Simulation summary

formula	space group	method	remark	calculated electronic band gap [eV]	experimental value
Zr5Ru19P12	P-62m	r²SCAN	-	0.00	-
Ta7Se12	C2/m, No. 12	HSE06	-	0.00	-
BaIrPdGa2	P4/nmm, No. 129	r²SCAN	-	0.00	-
CaSc5Al3	P63/mcm	r²SCAN	-	0.00	-
BaV2SiO8	P-3, No. 147	HSE06	-	4.86	-
Cs2KFeF6	Fm-3m, No. 225	HSE06	-	5.32	-
Ba3Y2ReO9	P-3m1, No. 164	r²SCAN	-	0.00	-
Y3Sc2Ru2	C2/m	r²SCAN	-	0.00	-
RbTlZnBr4	P21/m, No. 11	HSE06	-	4.75	-
Cr3Am(BO3)4	C2, No. 5	HSE06	-	3.34	-
K2Hg2Bi	Immm, No. 71	r²SCAN+rVV10	-	0.00	-
Na3Sm2TbTe6	C2/m, No. 12	HSE06	4f levels left out	1.72	-
Rb2NaNiF6	I4/mmm	HSE06	-	2.79	-
Fr2RbZrOF5	I4mm, No. 107	HSE06	-	5.97	-
AgCuInF6	C2/c, No. 15	HSE06	-	3.37	-
Na2Co(AsO4)(CO3)	P21/m, No. 11	HSE06	-	4.04	-
Cs2Mg3S4	Ibam, No. 72	HSE06	-	4.53	-
Rb4CuCo2O7	P-1	r²SCAN+U	-	1.65	-
Cs2SrCaSb2	P-4m2, No. 115	HSE06	-	2.18	-
PbYCuSe2S	Cmcm, No. 63	HSE06	-	2.35	-
Sr2LaF7	R3m, No. 160	HSE06	-	7.90	-
Ba3NbO6	P1, No. 1	HSE06	-	2.39	-
Ba4SrF10	I4/m, No. 87	r²SCAN	-	7.39	-
TiVPt6	P4/mmm, No. 123	r²SCAN	-	0.00	-
Sc4PTe2S	P2/m, No. 10	r²SCAN	-	0.00	-
Ba3NiSb2O9	P-3m1	HSE06	-	2.08	-
ZnInPS	R3m	HSE06	-	1.70	-
Ba3Lu2O5S	P4/mmm	HSE06	-	3.94	-
Rb2Cd2Po2S	C2/m, No. 12	r²SCAN+rVV10	-	1.38	-
Cu2FeSnS4	I-42m	HSE06	-	1.52	band gap 1.5 eV
Hg3CrO2F6	R-3m, No. 166	HSE06	-	1.14	-
Na4NpO4	C2/m	r²SCAN	-	0.47	-